First-principles data

IrPt4Ni3 [I4/mmm] by r2SCAN+rVV10 -> formation energy -0.05 eV per atom
AlAgSiO4 [I-4, no. 82] by MACE-MPA-0 (machine-learned potential) -> formation energy -2.39 eV per atom
AlYCu2 [Fm-3m] by PET-OMAD-S (machine-learned potential) -> formation energy -0.35 eV per atom
SrRhCl6 [R-3m] by DFT (PBEsol) -> formation energy -1.24 eV per atom
AlSc6N7 [I4/mmm, no. 139] by optB88-vdW (remark: doubtful: it includes the strain energy of another functional's geometry) -> formation energy -2.28 eV per atom
Mg4SrGe3 [P4/mmm, no. 123] by rev-vdW-DF2 (remark: doubtful: it includes the strain energy of another functional's geometry) -> formation energy -0.40 eV per atom
CuAg3Se2 [R-3m, no. 166] by TPSS (remark: doubtful: it includes the strain energy of another functional's geometry) -> formation energy 0.15 eV per atom
Al4Ga2P3Sb3 [P-4m2, no. 115], P-4m2 configuration, 22% heteroatomic pairs by DFT-LDA (remark: doubtful: it includes the strain energy of another functional's geometry) -> formation energy -0.27 eV per atom
Al7N5P2 [R3m, no. 160] by DFT (PBEsol) -> formation energy -0.97 eV per atom
AlTi5ZrP2 [Amm2, no. 38] by r2SCAN+SOC (remark: doubtful: it includes the strain energy of another functional's geometry) -> formation energy -0.75 eV per atom
YFe3Ni2 [P6/mmm] by DFT (PBEsol) -> formation energy -0.13 eV per atom
HfY3O [Pm-3m, no. 221] by MS-PBEl -> formation energy -1.01 eV per atom